First-principles data

Compound & Symmetry & Theory & Remark & Formation energy [eV/atom] \\
\hline
In2As & P63/mmc & r²SCAN+SOC & - & 0.03 \\
rhombohedral B$_2$CaO$_6$Si & R-3 & DFT (PBEsol) & - & -2.80 \\
monoclinic GaInSb$_6$Y$_4$ & Cm & r2SCAN meta-GGA & - & -0.69 \\
RhAsTe & Pca21 & AM05 & doubtful: it includes the strain energy of another functional's geometry & -0.45 \\
Ba4SiGe & R-3m & r2SCAN meta-GGA & - & -0.51 \\
trigonal Be$_2$KLiSb$_2$ & P-3m1 & PET-OMAD-S+D3(BJ) (machine-learned potential) & - & -0.25 \\
Pb3CdSTe3 & R3m & optB86b-vdW & doubtful: it includes the strain energy of another functional's geometry & -0.43 \\
rhombohedral Ba$_4$BrIN$_2$ & R-3m & PET-MAD-S 1.6 (machine-learned potential) & - & -1.45 \\
triclinic Mo$_2$Nb$_3$Ni$_3$Ru$_3$W & P-1 & r²SCAN+rVV10 & - & -0.09 \\
Sr2MgSe3 & Immm & PET-MAD-S 1.6 (machine-learned potential) & - & -2.02 \\
FeRhAl2 & P4/mmm & DFT (PBEsol) & - & -0.73 \\
Fr2Ag3Cl5 & C2/m & r2SCAN meta-GGA & - & -1.27 \\
BaCaMgTe3 & Cmcm & r²SCAN+D3(BJ)-ATM & doubtful: it includes the strain energy of another functional's geometry & -1.68 \\
tetragonal ordered Mo$_{0.25}$W$_{0.75}$O$_3$ & P4 & HSE06 hybrid DFT & - & -2.05 \\
monoclinic S$_8$Sn$_2$WZr & C2/m & PET-MAD-S 1.6 (machine-learned potential) & - & -0.84 \\
orthorhombic AlGa$_2$In$_2$Sb$_5$ & Imm2 & PET-OMAD-S (machine-learned potential) & - & -0.10 \\
cubic As$_4$Li$_4$MgZn$_3$ & P-43m & SCAN & - & -0.63 \\
trigonal Br$_6$CdRbY & P312 & DFT (PBEsol) & - & -1.67 \\
tetragonal AuInS$_2$ & P-4m2 & PET-OMat-S (machine-learned potential) & - & -0.29 \\
SnGe3S8 & C2/m & optB88-vdW & - & -0.37 \\
tetragonal AlGaK$_2$Se$_4$ & I-4 & LAK & - & -1.18 \\
trigonal SeTe$_5$Zn$_6$ & P3m1 & r2SCAN meta-GGA & - & -0.59 \\
tetragonal Ba$_2$F$_2$FeO$_2$ & I4/mmm & r²SCAN+rVV10 & - & -3.00 \\
SnPb5Si2 & Amm2 & vdW-DF2 & - & 0.29 \\